Calculated properties

HSE gives KSb (space group P2₁/c, no. 14) a computed energy band gap of 1.23 eV. In the lab, it shows a band gap of 0.9 eV.
HSE predicts that K7Tl3Hg9MoS20 (space group C2) has a computed energy band gap of 1.81 eV.